Calculated properties

Co substituting for Al at the RuAl(110)/Ta-terminated WC-type TaN(0001) coincidence interface, interfacial solute density of one atom per 1.51 nm², 6:10 surface cells in coincidence at 24.7°, TaN side strained by 1.6% and -0.5% by RPBE (remark: not checked against measurements; an idealized interface, with no sites tried inside the TaN) → impurity segregation energy at the most favourable site with respect to a substitutional lattice site in bulk RuAl (negative = exothermic) -0.50 eV
P in place of an interfacial Ru atom in the RuAl(110)/Ti(0001) coincidence cell, 1 solute per 1.26 nm², 10:18 surface unit cell match, twist angle 5.3°, Ti strain -2.2% and -4.2% by DFT (PBEsol) (remark: not checked against measurements; an idealized interface, with no sites tried inside the Ti) → impurity segregation energy at the most favourable site with respect to a substitutional lattice site in bulk RuAl (negative = exothermic) -0.42 eV